First-principles data

| Formula | Space group | Case | Functional | Remark | Formation energy with Fermi level in mid gap [eV] |
|---|---|---|---|---|---|
| orthorhombic InSbS₃ | Pnma, #62 | vacant sulfur site, growth environment most conducive to this defect, lattice site 4c (0.0, 0.25, 0.88) | r2SCAN+rVV10 with HSE06 band edges | further charges may be stable | 0.80 |
| trigonal Li₂Pt(IO₃)₆ | P3, #143 | interstitial lithium, equilibrated with the crystal's decomposition phases | r2SCAN with HSE06 band edges | further charges may be stable | 0.61 |